compound, system, theory, remark, "Bader net atomic charge on the reacting Cl atom, transition state [e]"
otherwise uncovered (110) surface of InSb, "reaction H2(g) + Cl* → H* + HCl(g) (exchange with a surface group; the molecule's H atom bonds to the surface group's Cl atom, and the rest of the molecule stays on the surface) at a surface In atom, neighbouring Sb atom carrying H, lateral cell area 1.80 nm²", r²SCAN+rVV10, -, -0.34
bare TiN(100), "reaction TiCl4 → TiCl3* + Cl* (dissociative adsorption), 1.16 nm² cell", r²SCAN+rVV10, a structure isn't fully relaxed, -0.72